At the HISS + transition-state theory with r2SCAN prefactors level, substitutional Cl on the O site in amorphous In-Zn-O (In:Zn = 1:1) (site-averaged) (remark: a learned potential made the glass; not checked against measurements; a lower hop is often missed; one hop doesn't show how mobile it is) shows a log10 of the lowest-barrier hop's rate per second (charge +1, Cl moves to another place, at 100 °C) of -16.7, a log10 of the lowest-barrier hop's rate per second (charge +1, Cl moves to another place, at 250 °C) of -8.1 and a log10 of the lowest-barrier hop's rate per second (charge +1, Cl moves to another place, at 400 °C) of -3.4.